LAK on r2SCAN geometries run on InGaZnO4 quenched into the amorphous state at 270 K ps⁻¹, Ga atom (with a share of the trapped electrons; neighbours O at 1.86, 1.87 and 1.90 Å; nearest metal Ga at 2.37 Å; 4.18 Å from the defect) at interstitial H (charge -1; as a hydroxyl; nearest metals Ga at 2.3 Å, Ga at 2.6 Å, In at 2.9 Å, Ga at 2.9 Å and Zn at 3.0 Å) (remark: such values missed their lab check; a learned potential made the glass; metals trap two of the electrons, and in HSE06 such forms are almost never as stable as charge +1; includes a lasting rearrangement of the glass; the sign means little, as η is near 1) finished: quadrupole coupling C_Q of ⁷¹Ga = -17.2 MHz, field-gradient asymmetry η = 0.85